## Ba2SnPbO6 in P4/mmm
DFT-HSE06 results
remark: doubtful
calculated E$_{g}$: 0.4 eV

## Ba$_{6}$SiGeO$_{2}$ in I$\bar{4}$2m, ε_[110] = +1.5%, uniaxial
HSE12s results
calculated E$_{g}$: 0.2 eV